Calculated properties

r2SCAN+rVV10 predicts that monoclinic Sr2Pt2Bi (C2/c) has a ⟨q_Bader⟩(Sr) of 1.36 e, a ⟨q_Bader⟩(Pt) of -1.17 e and a ⟨q_Bader⟩(Bi) of -0.38 e. r2SCAN+rVV10 predicts that triclinic C10H10ClFN2OS (P-1) has a 2p orbital population per F atom (occupied states) of 5.3 and a F 2p-band center vs. VBM (occupied states) of -6.03 eV. r2SCAN predicts that MnFeSi (Pnma) has a Mn-3d N(E_F) per eV per Mn atom of 0.31, a Fe-3d N(E_F) per eV per Fe atom of 0.37 and a Si-3p N(E_F) per eV per Si atom of 0.10. HSE06 predicts that monoclinic KMoOCl4 (P2_1/c) has a size of the largest magnetic moment inside any molybdenum atomic sphere of 0.39 μB. r2SCAN gives Ag3ZnAl4 (Immm) a d_NN(Ag–Zn) of 2.62 angstrom and a d_NN(Ag–Al) of 2.69 angstrom. r2SCAN predicts that monoclinic Sc4AsSe2S (P2/m) has a CIELAB lightness of 52, a CIE a* of 11, a CIELAB b* of -5 and a C* of 12. r2SCAN gives pseudobrookite Fe2TiO5 a ⟨μ_spin(Fe)⟩ including induced moments of 4.77 μB. r2SCAN shifted to the HSE06 gap+SOC predicts that monoclinic B4PoO8 (C2/c) has a refractive index along the b axis at 589 nm of 1.97, a refractive index at 589 nm in a direction 28° from the a axis of 2.03 and a refractive index at 589 nm at 53° to the c axis of 2.09.